Computed values

Calculations on Al transport along the Σ9 (221) symmetric [1-10]-tilt grain boundary in face-centered cubic Rh with DFT (PBEsol) (remark: the same calculation in r2SCAN missed its lab check) yield an energy of the segregated solute minus that at its most stable site in bulk Rh of -0.08 eV.